Computed values

With r2SCAN+rVV10//rev-vdW-DF2, we obtain for the splitting of surface-bound N2H4 into 2 surface-bound NH2 fragments on molybdenum(110) with a pre-existing oxygen coverage of 10.7 atoms per nm² (1.12 nm² of surface per periodic cell) (remark: not checked against measurements; the layer has a lower arrangement that the search missed) a ΔrE for separately adsorbed species of -2.50 eV.
With rev-vdW-DF2, we obtain for the reaction AlCpI* → Al(Cp)* + I* on Al-terminated Al3Ti(110) (remark: this method puts whole depositions too far uphill) a ΔrE for separately adsorbed species of 0.11 eV.
With rev-vdW-DF2, we obtain for the reaction Ti(N(CH3)2)(Cp)* → Ti(Cp)* + N(CH3)2* on Si-terminated C49-TiSi2(021) (axes a < c < b) (remark: this method puts whole depositions too far uphill) a ΔrE for separately adsorbed species of -0.87 eV.
With r2SCAN+rVV10//rev-vdW-DF2, we obtain for the decomposition SiCl2* → SiCl* + Cl* over Si-terminated PtSi(011), indexed with b < a < c (remark: not checked against measurements) a ΔrE for separately adsorbed species of -0.60 eV.
Calculations on CH3C(C)CHC(C)CH3(ads) → CH3C(C)CH(ads) + CH3CC(ads) on N-covered Ru(0001), initial N coverage 3.9 atoms nm⁻² (1.02 nm² of surface per periodic cell) with rev-vdW-DF2 (remark: not checked against measurements; the layer rearranges into a higher form than its reference, and a lower one may exist; the search may have missed a lower arrangement of the layer) yield a ΔrE for separately adsorbed species of 0.80 eV.
Calculations on SiClCH3* dissociation to SiCH3* + Cl* over the Ru/Si-terminated CsCl-type RuSi(110) slab with r2SCAN+rVV10//rev-vdW-DF2 (remark: not checked against measurements) yield a ΔrE for separately adsorbed species of 0.44 eV.
Calculations on *HCO → *CO + *H on the Ni/Si-terminated NiSi(111) facet with RPBE//rev-vdW-DF2 (remark: not checked against measurements) yield a ΔrE for separately adsorbed species of 0.24 eV.
Calculations on the conversion of adsorbed Al(C2H5)2 and adsorbed RhCl(PF3)2 into adsorbed Al(C2H5)2Cl and adsorbed Rh(PF3)2 on Al/Rh-terminated RhAl(110) with rev-vdW-DF2 (remark: this method puts whole depositions too far uphill) yield a ΔrE for separately adsorbed species of -0.93 eV.